DFT results

According to r2SCAN, the (01-15) surface of ZrNb3(PO4)6 (R3) (ending in O over O and ZrO and, on the other side, ending in PO over 2 O) has an avg. surface energy γs of 1.08 J m⁻² and an average tensile surface stress (τ11 + τ22)/2 of 0.7 N/m. According to r2SCAN, the (110) surface of WBe22 (Fd-3m) (ending in half a plane of Be over 2 Be and 2 Be and, on the other side, ending in half a plane of Be over 5 Be) has an avg. surface energy γs of 2.49 J m⁻² and an average tensile surface stress (τ11 + τ22)/2 of 2.0 N/m. At the r2SCAN level, a (110)-oriented surface of magnesium titanium iridium boride Mg2TiIr5B2 (No. 127) (terminated by B over MgIr2 and, on the other side, terminated by 2 Ir over Mg2Ir2B2) shows an avg. surface energy γs of 2.53 J m⁻² and an average tensile surface stress (τ11 + τ22)/2 of 0.9 N/m. At the r2SCAN level, Zr3NiPt2ZnAl2 (011) (No. 38) (terminated by a half layer of Zn over ZrNiAl and, on the other side, terminated by a half layer of Zn over Pt) shows an avg. surface energy γs of 2.06 J m⁻² and an average tensile surface stress (τ11 + τ22)/2 of 0.9 N/m. At the r2SCAN level, L12 FePd3 (100) (No. 221) (terminated by FePd over 2 Pd and, on the other side, terminated by 2 Pd over FePd) shows an avg. surface energy γs of 1.85 J m⁻² and an average tensile surface stress (τ11 + τ22)/2 of 1.9 N/m. At the r2SCAN+rVV10 level, a (33-1)-oriented surface of magnesium cadmium telluride MgCd2Te3 (No. 9) (terminated by MgCd2Te3 over MgCd2Te3) shows an avg. surface energy γs of 0.40 J m⁻² and an average tensile surface stress (τ11 + τ22)/2 of 0.2 N/m. At the r2SCAN level, ZnAl2SeS3 (001) (No. 1) (terminated by a half layer of Al over 2 S and, on the other side, terminated by a half layer of Al over Se) shows an avg. surface energy γs of 0.87 J m⁻², a height of occupied surface states above the valence-band maximum (VBM) of 0.55 eV, a depth of empty surface states below the conduction band minimum of 0.60 eV and an average tensile surface stress (τ11 + τ22)/2 of -0.4 N/m. According to r2SCAN, ZnCr3(SO4)6 (0001) (No. 146) (terminated by Cr over 3 O and, on the other side, terminated by Zn over 3 O) has an avg. surface energy γs of 0.83 J m⁻² and an average tensile surface stress (τ11 + τ22)/2 of -0.4 N/m. According to r2SCAN, ordered Sr0.5Ca0.5Ge (001) (No. 26) (terminated by a half layer of Ca over Sr and, on the other side, terminated by a half layer of Ca over Ge) has an avg. surface energy γs of 1.00 J m⁻² and an average tensile surface stress (τ11 + τ22)/2 of 0.1 N/m. According to r2SCAN, the (10-10) surface of Ti2InN (P63/mmc) (ending in 2 N over Ti2In and, on the other side, ending in Ti2In over Ti2In) has an avg. surface energy γs of 1.98 J m⁻² and an average tensile surface stress (τ11 + τ22)/2 of 0.7 N/m. According to r2SCAN, the (0001) surface of Nb2NiAl3 (P63/mmc) (ending in Nb over Ni and, on the other side, ending in 3 Al over Nb) has an avg. surface energy γs of 2.56 J m⁻² and an average tensile surface stress (τ11 + τ22)/2 of 2.1 N/m. According to r2SCAN, a (111)-oriented surface of ZrRuRhAl intermetallic (No. 216) (terminated by a half layer of Rh over Al and, on the other side, terminated by a half layer of Rh over Zr) has an avg. surface energy γs of 2.74 J m⁻² and an average tensile surface stress (τ11 + τ22)/2 of 2.7 N/m. At the r2SCAN level, the (011) surface of Ta3B4 (Immm) (ending in B over B and B and, on the other side, ending in Ta over Ta and Ta) shows an avg. surface energy γs of 3.70 J m⁻² and an average tensile surface stress (τ11 + τ22)/2 of 3.1 N/m. At the r2SCAN level, a (010)-oriented surface of yttrium palladium selenide Y7Pd2Se2 (No. 44) (terminated by Y over Y and Y and, on the other side, terminated by YSe2 over Y) shows an avg. surface energy γs of 0.85 J m⁻² and an average tensile surface stress (τ11 + τ22)/2 of 0.7 N/m. According to r2SCAN, antiperovskite Mn3PtN (111) (terminated by N over Mn3Pt and, on the other side, terminated by Mn3Pt over N) has an avg. surface energy γs of 1.75 J m⁻² and an average tensile surface stress (τ11 + τ22)/2 of 1.1 N/m. At the r2SCAN level, a (001)-oriented surface of scandium nickel silicide ScNi2Si2 (No. 139) (terminated by Sc over Si and, on the other side, terminated by Si over 2 Ni) shows an avg. surface energy γs of 1.93 J m⁻² and an average tensile surface stress (τ11 + τ22)/2 of 0.1 N/m. At the r2SCAN+rVV10 level, Sb4SiTe7 (0001) (No. 164) (terminated by Te over Sb, Te and Sb and, on the other side, terminated by Te over Sb, Te and Si) shows an avg. surface energy γs of 0.17 J m⁻², a cleavage energy Ecl of 20.6 meV/Å^2 and an average tensile surface stress (τ11 + τ22)/2 of 0.3 N/m. At the r2SCAN+rVV10 level, GeSb4S7 (001) (No. 11) (terminated by S over Ge and, on the other side, terminated by S over Sb) shows an avg. surface energy γs of 0.21 J m⁻² and an average tensile surface stress (τ11 + τ22)/2 of 0.2 N/m. At the r2SCAN level, a (001)-oriented surface of Ca4YIn5 intermetallic (No. 123) (terminated by In over Ca, In and Y and, on the other side, terminated by Ca over In, Ca, In, Ca, In and Y) shows an avg. surface energy γs of 0.92 J m⁻² and an average tensile surface stress (τ11 + τ22)/2 of 0.9 N/m. According to r2SCAN+rVV10, trigonal Se (01-11) (terminated by a half layer of Se over Se and Se) has an avg. surface energy γs of 0.26 J m⁻² and an average tensile surface stress (τ11 + τ22)/2 of 0.2 N/m. In the lab, Se (P3121) shows a mean surface energy of 0.291 J/m² (sessile drop). At the r2SCAN level, a (100)-oriented surface of manganese vanadium oxide MnV5O12 (No. 5) (terminated by 3 O over O and, on the other side, terminated by 2 O over MnV) shows an avg. surface energy γs of 0.58 J m⁻² and an average tensile surface stress (τ11 + τ22)/2 of 0.8 N/m. At the r2SCAN level, SrPdGe2Si (101) (No. 107) (terminated by Ge over Pd and, on the other side, terminated by Sr over Ge) shows an avg. surface energy γs of 0.96 J m⁻² and an average tensile surface stress (τ11 + τ22)/2 of 1.2 N/m. According to r2SCAN, a (100)-oriented surface of SrCaZnIn intermetallic (No. 216) (terminated by ZnIn over SrCa and, on the other side, terminated by SrCa over ZnIn) has an avg. surface energy γs of 0.89 J m⁻² and an average tensile surface stress (τ11 + τ22)/2 of 0.4 N/m. According to r2SCAN, a (100)-oriented surface of ErZn12 intermetallic (No. 139) (terminated by a half layer of Zn over Zn and 4 Zn and, on the other side, terminated by a half layer of Zn over ErZn4) has an avg. surface energy γs of 1.18 J m⁻² and an average tensile surface stress (τ11 + τ22)/2 of 1.4 N/m.